Calculated properties

r2SCAN + SOC predicts that holes in ZnSb2O4 in P42/mbc has a largest ratio of power factor to scattering time at 300 K of 20 ×10¹⁰ W/(m K² s), a largest ratio of power factor to scattering time at 600 K of 39 ×10¹⁰ W/(m K² s) and a largest ratio of power factor to scattering time at 900 K of 44 ×10¹⁰ W/(m K² s).